First-principles data

[HSE] Fr2Pb2Ge2O7 in P-3m1, #164: calculated energy band gap = 4.4 eV